First-principles data

| compound | system | functional | remark | result |
|---|---|---|---|---|
| clean Cu₂O(111) | surface Cu atom (bonded to O, and to Cl of the adsorbate; 0.7 Å below the adsorbate-free surface's top heavy atom; one of 3 alike) beside the adsorbed product of the step HfCl4 → HfCl3* + Cl*, adsorbed at an areal density of 0.81/nm² | r2SCAN+rVV10 | another termination may be more stable; the surface is metastable, as it has a lower form; the product may have lower forms | copper–oxygen bond length 1.85 Å; Cu(surface)-Cl(adsorbate) bond distance 2.07 Å |
| gaseous Zr(NCO)(OMe)3⁻ | doublet, anion of: (isocyanato)trimethoxozirconium | ωB97X-D3(BJ) | - | zero-point energy correction 3.688 eV |